hexagonal AsHfMo (P-62m, no. 189) was studied in PET-OMat-S (machine-learned potential) (remark: without LO-TO splitting), where its ω_max(Γ) equals 291 cm^-1.

Within PET-OMat-S (machine-learned potential), the orthorhombic Hf5Ru6Zr (010) surface (Cmmm, no. 65) (slab thickness = 6.8 Å) is found to have a surface energy of 2.21 J m-2.

Within GGA-PBEsol, a W_Cr center in rhombohedral chrome carbide (R-3c, no. 167) (1/24 substitution) (remark: doubtful: the cells may be in different spin or electronic states, so their differences needn't come from the stated change) is found to have a substitutional energy of 0.29 eV.

Within PET-OMAD-S (machine-learned potential), monoclinic As5In10N2PSb2 (Pm, no. 6) is found to have a bulk modulus B_0 of 57 GPa.

A Hf_Y center in tetragonal Al5NiY (P4/mmm, no. 123) (16.7% Hf-doped) was studied in r²SCAN, where its electronic DOS in a window of about ±0.4 eV centered on the Fermi energy equals 0.301 states/eV per atom.

cubic AlFe4Ga3Ir4Mn4 (P-43m, no. 215) was studied in LDA (remark: doubtful), where its ΔE_f equals -0.13 eV per atom.

A Sr_i^{0} center in orthorhombic Ga4O7Sr (Pmn21, no. 31) (relative to the pure elements, supercell of 48 atoms) was studied in r²SCAN, where its energy of formation equals -0.09 eV.

A Ca_Bi^{0} center (site 2 of 2) in rhombohedral Bi2CaO6Ru (R3, no. 146) (relative to the pure elements, supercell of 30 atoms) was studied in GGA-PBEsol, where its energy of formation equals -4.09 eV.

Within PET-OMAD-S (machine-learned potential), a V_Hf^{0} center (6-fold site) in hexagonal B2BiHf3 (P63/mmc, no. 194) (relative to the pure elements, supercell of 36 atoms) is found to have an energy of formation of 8.06 eV.

Within r²SCAN+SOC, a V_Au^{0} center (site 5 of 7) in orthorhombic Au13Cu3 (Amm2, no. 38) (in the gold-rich limit, using a cell of 32 atoms) (remark: doubtful: it includes the strain energy of another functional's geometry) is found to have an energy of formation of 0.76 eV.

the monoclinic Au3SbSn2 (110) surface (C2/c, no. 15) (slab thickness = 13.1 Å) was studied in HSE, where its WF equals 4.41 eV.

the monoclinic AlNi5Pt6 (100) surface (C2/m, no. 12) (slab thickness = 19.4 Å) was studied in HSE, where its computed E_gap equals 0.00 eV.

the monoclinic NiPt3Ta (001) surface (C2/c, no. 15) (slab thickness = 8.9 Å) was studied in GGA-PBEsol, where its WF equals 5.24 eV.

Within GGA-PBEsol, the monoclinic Co4Ga3Hf2 (010) surface (C2/m, no. 12) (slab thickness = 4.3 Å) is found to have a net magnetization of 0.00 μB/atom.

tetragonal MgMn2Rh3 (P4/mmm, no. 123) was studied in GGA-PBEsol, where its bulk modulus B_0 equals 172 GPa.

A V_Ir^{0} center in tetragonal CoIr (I41/amd, no. 141) (36 atoms/cell) was studied in r²SCAN, where its electronic DOS in a window of about ±0.4 eV centered on the Fermi energy equals 1.100 states/eV per atom, its spin polarization near the Fermi level equals -24.17 % and its largest local magnetic moment (spin contribution) equals 1.961 μB.

the monoclinic AuBi2In6 (100) surface (P2/m, no. 10) (slab thickness = 13.4 Å) was studied in r²SCAN, where its WF equals 4.18 eV.

In substituting for Bi in Ba4ScBi3O12 (Im-3m) (1 in 6) was studied in r²SCAN (remark: doubtful: the cells may differ in a second way, such as a distortion that only some of them made, so their differences needn't come from the stated change), where its electronic DOS in a window of about ±0.4 eV centered on the Fermi energy equals 0.064 states/eV per atom.

Within HSE, the hexagonal MoN2Zn (11-20) surface (P63/mmc, no. 194) (slab thickness = 7.2 Å) is found to have a computed E_gap of 0.73 eV.

Within HSE, the rhombohedral InS2Sc (11-20) surface (R-3m, no. 166) (slab thickness = 3.7 Å) is found to have a valence band maximum below the vacuum level of 6.02 eV.

The (11-20) surface of V3Ru3Ga2 (R3m) (10.5 Å film) was studied in r²SCAN, where its WF equals 4.63 eV.

Within TM, the (010) surface of CrIrNi (P21/m) (10.4 Å film) is found to have a WF of 5.26 eV.

Within HSEsol, monoclinic CaF5Zn (C2/c, no. 15) is found to have an electronic DOS in a window of about ±0.4 eV centered on the Fermi energy of 0.348 states/eV per atom.

Ga2NbPO8 (P-4) was studied in HSE (remark: doubtful), where its hole effective mass (harmonic mean over directions) equals 7.014 m0.

Pt substituting for Pd (next to 3 Ca and 6 In) in CaPdIn (P31m) (1 in 9) was studied in r²SCAN, where its a-axis length equals 7.520 angstrom, its lattice constant c equals 4.138 angstrom, its average nearest-neighbor distance at the 9-coordinate dopant site equals 2.896 angstrom and its relative change in volume per atom equals -0.071 %.

A Ge_Ga^{0} center in tetragonal Fe5GaGe2 (I4/mmm, no. 139) (32 atoms/cell) was studied in rev-vdW-DF2, where its electronic DOS in a window of about ±0.4 eV centered on the Fermi energy equals 0.788 states/eV per atom, its spin polarization near the Fermi level equals 7.23 %, its total spin magnetic moment of the cell equals 12.75 μB and its largest local magnetic moment (spin contribution) equals 2.406 μB.

A sheet of PbCN2 (Pnma) (2 layers) was studied in rev-vdW-DF2, where its computed minimum vertical band gap equals 2.030 eV.

Y3Pd2Al7 (R-3m) was studied in r²SCAN, where its ΔE_f equals -0.76 eV per atom.

Within LDA, a thin (10-10)-oriented layer of Al2B6Mg (film thickness ca. 14 Å, Miller–Bravais indices {11-20} in the hexagonal parent, Ga substitution at the outermost Al positions) is found to have a WF of 5.04 eV.

An In_Cd center (site 2 of 2) in monoclinic CdS3Zn2 (Cm, no. 8) (1/6 substitution) was studied in r²SCAN+D3(BJ)-ATM (remark: doubtful: the moment doesn't fit the electron count, so bands are partly filled on this k-mesh), where its total spin magnetic moment of the cell equals 0.750 μB and its largest local magnetic moment (spin contribution) equals 0.178 μB.

Within AM05, the monoclinic AgInMg2S4 (010) surface (Cm, no. 8) (slab thickness = 10.1 Å) (remark: doubtful: it includes the strain energy of another functional's geometry) is found to have a surface energy of 0.45 J m-2.

Within r²SCAN+rVV10, a Fe_Co center (site 2 of 3) in rhombohedral Co3Sn2Ti2 (R3m, no. 160) (1/12 substitution) (remark: doubtful: the run may have ended in a false, metastable or unconverged electronic or spin state) is found to have an electronic DOS in a window of about ±0.4 eV centered on the Fermi energy of 0.490 states/eV per atom, a spin polarization near the Fermi level of 32.99 %, a total spin magnetic moment of the cell of 3.145 μB and a largest local magnetic moment (spin contribution) of 1.518 μB.